Computed values

DFT-HSE06 run on α-Al2O3 (R-3c, #167), complex formed by Ga at the Al position and a native O interstitial, charge +1, spin 1/2, about C1 symmetry, nucleus: O with 3 Al at 1.87 to 2.01 Å and 1 Ga at 2.06 Å, 3.39 Å from the atom with the most spin finished: principal component of A(¹⁷O) with the smallest absolute value = -4.33 MHz, intermediate-magnitude principal value of the ¹⁷O hyperfine tensor = -4.36 MHz, ¹⁷O principal hyperfine coupling constant (largest in magnitude) = -20.4 MHz, core contribution to the ¹⁷O Fermi contact term = 4.19 MHz
DFT-HSE06 run on monoclinic HfO2 (P2_1/c, #14), complex formed by C at the O position and Sn at the Hf position, charge +1, spin 1/2, on the O site with 3 Hf at a mean 2.08 Å, about C1 symmetry, nucleus: O with 2 Hf at 1.99 to 2.10 Å and 1 Sn at 2.06 Å, 2.8 Å from the atom with the most spin (remark: this charge is never the stable one) finished: principal component of A(¹⁷O) with the smallest absolute value = -3.54 MHz, intermediate-magnitude principal value of the ¹⁷O hyperfine tensor = -4.22 MHz, ¹⁷O principal hyperfine coupling constant (largest in magnitude) = -13.9 MHz, core contribution to the ¹⁷O Fermi contact term = 2.21 MHz
DFT-HSE06 run on zircon-type ZrSiO4, complex formed by F at the O position and N at the O position, charge -1, spin 1/2, about Cs symmetry, nucleus: O with 1 Si at 1.63 Å and 2 Zr at 2.18 to 2.32 Å, 2.32 Å from the atom with the most spin (remark: this charge is never the stable one) finished: principal component of A(¹⁷O) with the smallest absolute value = -0.01 MHz, intermediate-magnitude principal value of the ¹⁷O hyperfine tensor = 2.23 MHz, ¹⁷O principal hyperfine coupling constant (largest in magnitude) = 2.35 MHz, core contribution to the ¹⁷O Fermi contact term = 0.01 MHz
DFT-HSE06 run on cubic Y2O3 (Ia-3, #206), complex formed by a vacancy on the O sublattice and a vacancy on the Y sublattice, charge -2, spin 1/2, on the Y site with 6 O at a mean 2.28 Å, about C1 symmetry, nucleus: O with 4 Y at 2.25 to 2.30 Å, 6.26 Å from the atom with the most spin finished: principal component of A(¹⁷O) with the smallest absolute value = -8.25 MHz, intermediate-magnitude principal value of the ¹⁷O hyperfine tensor = -8.30 MHz, ¹⁷O principal hyperfine coupling constant (largest in magnitude) = -13.1 MHz, core contribution to the ¹⁷O Fermi contact term = 1.13 MHz
DFT-HSE06 run on bixbyite In2O3 (Ia-3), Rh on In's site, charge +1, spin 1/2, on the In site with 6 O at a mean 2.18 Å, about Ci symmetry, nucleus: O with 4 In at 2.11 to 2.24 Å, 4.06 Å from the atom with the most spin, mean of 2 alike finished: principal component of A(¹⁷O) with the smallest absolute value = -1.59 MHz, intermediate-magnitude principal value of the ¹⁷O hyperfine tensor = -1.75 MHz, ¹⁷O principal hyperfine coupling constant (largest in magnitude) = -8.22 MHz, core contribution to the ¹⁷O Fermi contact term = 1.78 MHz
DFT-HSE06 run on baddeleyite (ZrO2), Ni at the Zr position, charge -2, spin 1, about C1 symmetry, nucleus: O with 2 Zr at 1.97 to 2.09 Å and 1 Ni at 1.98 Å, 1.98 Å from the atom with the most spin finished: principal component of A(¹⁷O) with the smallest absolute value = -18.5 MHz, intermediate-magnitude principal value of the ¹⁷O hyperfine tensor = -18.8 MHz, ¹⁷O principal hyperfine coupling constant (largest in magnitude) = -32.8 MHz, core contribution to the ¹⁷O Fermi contact term = 2.93 MHz
DFT-HSE06 run on HfSiO4 (I4_1/amd, #141), complex formed by antisite Si on the Hf sublattice and a vacancy on the Hf sublattice, charge 0, spin 1, about C1 symmetry, nucleus: O with 1 Si at 1.70 Å and 1 Hf at 2.37 Å, with the most spin finished: principal component of A(¹⁷O) with the smallest absolute value = 44.7 MHz, intermediate-magnitude principal value of the ¹⁷O hyperfine tensor = 45.8 MHz, ¹⁷O principal hyperfine coupling constant (largest in magnitude) = -151 MHz, core contribution to the ¹⁷O Fermi contact term = 54.9 MHz
DFT-HSE06 run on tetragonal SrTiO3 (I4/mcm, #140), Cd at the Ti position, charge -1, spin 1/2, about C1 symmetry, nucleus: O with 2 Ti at 2.02 to 2.09 Å, 1 O at 2.24 Å and 2 Sr at 2.64 to 2.80 Å, with the most spin (remark: this charge is never the stable one; some of the distortion may be the host's own) finished: principal component of A(¹⁷O) with the smallest absolute value = 20.4 MHz, intermediate-magnitude principal value of the ¹⁷O hyperfine tensor = 21.3 MHz, ¹⁷O principal hyperfine coupling constant (largest in magnitude) = -215 MHz, core contribution to the ¹⁷O Fermi contact term = 68.6 MHz
DFT-HSE06 run on beta-Ga2O3, complex formed by In at the Ga position and Zn at the Ga position, charge 0, spin 1/2, on the Ga site with 4 O at a mean 1.84 Å and the Ga site with 6 O at a mean 2.00 Å, about Cs symmetry, nucleus: O with 1 Zn at 2.02 Å and 2 Ga at 2.05 Å, with the most spin finished: principal component of A(¹⁷O) with the smallest absolute value = 76.3 MHz, intermediate-magnitude principal value of the ¹⁷O hyperfine tensor = 76.8 MHz, ¹⁷O principal hyperfine coupling constant (largest in magnitude) = -308 MHz, core contribution to the ¹⁷O Fermi contact term = 110 MHz
DFT-HSE06 run on rock-salt MgO, complex formed by N at the O position and an interstitial H atom, charge +1, spin 1/2, about Cs symmetry, nucleus: O with 6 Mg at 2.10 to 2.12 Å, 2.96 Å from the atom with the most spin, mean of 2 alike finished: principal component of A(¹⁷O) with the smallest absolute value = 1.46 MHz, intermediate-magnitude principal value of the ¹⁷O hyperfine tensor = 1.51 MHz, ¹⁷O principal hyperfine coupling constant (largest in magnitude) = -5.14 MHz, core contribution to the ¹⁷O Fermi contact term = 1.59 MHz
DFT-HSE06 run on wurtzite ZnO (P6_3mc, #186), complex formed by Cu at the Zn position and Mg at the Zn position, charge 0, spin 1/2, about C1 symmetry, nucleus: O with 4 Zn at 1.97 to 1.98 Å, 4.94 Å from the atom with the most spin finished: principal component of A(¹⁷O) with the smallest absolute value = -0.72 MHz, intermediate-magnitude principal value of the ¹⁷O hyperfine tensor = -0.74 MHz, ¹⁷O principal hyperfine coupling constant (largest in magnitude) = -2.40 MHz, core contribution to the ¹⁷O Fermi contact term = 0.38 MHz
DFT-HSE06 run on low quartz (SiO2), complex formed by Hf at the Si position and an interstitial Cu atom, charge +2, spin 1/2, about C1 symmetry, nucleus: O with 2 Si at 1.68 Å and 1 Cu at 1.92 Å, 1.92 Å from the atom with the most spin finished: principal component of A(¹⁷O) with the smallest absolute value = -21.3 MHz, intermediate-magnitude principal value of the ¹⁷O hyperfine tensor = -21.4 MHz, ¹⁷O principal hyperfine coupling constant (largest in magnitude) = -49.2 MHz, core contribution to the ¹⁷O Fermi contact term = 6.36 MHz